Crystal & Case & Theory & Remark & Result \\
\hline
bare Mo(110) surface & bis(ethylbenzene)molybdenum adsorbed on a full inhibitor layer of bis(dimethylamino)dimethylsilane (bound by SiMe2(NMe2)2 → SiC6H17N2* + ½ H2; 2.0 per nm²), 1.54 nm² cell & transition-state theory on rev-vdW-DF2//r²SCAN+rVV10 & not checked against measurements; a structure isn't fully relaxed; with estimated vibrations & Arrhenius activation energy E_a,des for desorption of the intact molecule, T = 250 °C 0.62 eV; log10 of the rate constant for non-dissociative desorption in s⁻¹ at 150 °C 11.0; log10 of the rate constant for non-dissociative desorption in s⁻¹ at 250 °C 12.5 \\
a-SiO₂ slab with 4.1 surface OH per nm² & bis(ethylcyclopentadienyl)ruthenium adsorbed on a full inhibitor layer of dichlorodimethylsilane (bound by SiMe2Cl2 + H* → SiC2H6Cl* + HCl; 2.8 per nm²), less one molecule per cell,, 1.45 nm² cell & transition-state theory on r²SCAN+rVV10 & not checked against measurements; one patch of a glass that a learned potential made; the slab has a lower form; with estimated vibrations & Arrhenius activation energy E_a,des for desorption of the intact molecule, T = 250 °C 0.73 eV; log10 of the pre-exponential factor for molecular desorption in s⁻¹ at 250 °C 18.2; log10 of the rate constant for non-dissociative desorption in s⁻¹ at 150 °C 9.5; log10 of the rate constant for non-dissociative desorption in s⁻¹ at 250 °C 11.2; log10 of the rate constant for non-dissociative desorption in s⁻¹ at 350 °C 12.3 \\